Simulation summary

DFT-r2SCAN gives CaLaScHfO6 (010) (Pc, No. 7) a surface energy of 1.31 J/m2. DFT-r2SCAN predicts that HfNi (101) (Pnma, No. 62) (no spin) has a surface energy of 2.06 J/m2. DFT-r2SCAN gives IrSnSb (110) (F-43m, No. 216) a surface energy of 0.70 J/m2. DFT-r2SCAN gives CeMgZr3N6 (10-11) (R3m, No. 160) a surface energy of 1.50 J/m2. DFT-r2SCAN predicts that ZrSi2-type TiGe2 (131) has a surface energy of 1.11 J/m2. DFT-r2SCAN predicts that CrB-type WB (130) has a surface energy of 2.55 J/m2. DFT-r2SCAN gives CsRhGeSeS3 (0001) (R-3, No. 148) a surface energy of 0.05 J/m2. r2SCAN+rVV10 gives In2TeO6 (11-20) (P321, No. 150) a surface energy of 1.55 J/m2.